AsGaP$_2$Te$_6$ (R3, #146) by rVV10 -> lowest optical phonon at the zone centre (negative if imaginary) 41.34 cm⁻¹
MoSiC2 (P3m1) by PBEsol (remark: doubtful: the average over energy may be far from the value at the Fermi level itself, and can even change the other way) -> density of states within about 0.2 eV of the Fermi level 0.305 states/eV per atom